Simulation summary

Q: What does r²SCAN+rVV10 give for ZrO₂ in the polar orthorhombic phase (space group Pca2_1, No. 29) with uncompensated V_O on 1.56% of O sites ((111)-oriented film, 0% biaxial strain, Zr₃₂O₆₃ supercell) (remark: not checked against measurements)?
A: The a lattice parameter is 5.268 angstrom, the b is 5.062 angstrom and the unit-cell parameter c is 5.075 angstrom.